* non-crystalline SiO2 carrying 4.1 fluorine atoms per nm² of surface, Cl atom (bonded to Si of the surface) of reacted MoOCl4 (split into Cl3MoO (on O) and Cl (on Si)), at a coverage of 0.69/nm²: r2SCAN+rVV10 (remark: one small patch, and a learned potential made the glass; the surface is metastable, as it has a lower form; other products may be lower) Cl–Si bond length to the surface 2.04 Å, height above the topmost non-hydrogen atom of the adsorbate-free surface -1.7 Å
* Si(100)-(2×1):Cl with Cl–Si–Si–Cl dimers, surface Cl atom (bonded to Si; level with the surface's top heavy atom; one of 8 alike): r2SCAN+rVV10 d_Cl-Si 2.06 Å
* fluorinated monoclinic HfO2(-111), with 18.3 F per nm², Cl atom (bonded to Si, and to Hf of the surface) of intact adsorbed SiMe3Cl, coverage 0.76 per nm²: r2SCAN+rVV10 (remark: the surface is metastable, as it has a lower form; a bond of the surface opens) d_Cl-Si 2.21 Å, Cl–Hf bond length to the surface 2.65 Å, height above the topmost non-hydrogen atom of the adsorbate-free surface 0.3 Å
* Al2O3 (amorphous, 7.2 surface OH per nm²), Cl atom (in CH3Cl2Si; bonded to Si; one of 2 alike) of reacted SiMeCl3 (split into CH3Cl2Si (on O) and Cl (with no bond to the surface)), at a coverage of 0.90/nm²: r2SCAN+rVV10 (remark: one small patch, and a learned potential made the glass; the surface is metastable, as it has a lower form; other products may be lower) d_Cl-Si 2.05 Å, height above the topmost non-hydrogen atom of the adsorbate-free surface 2.6 Å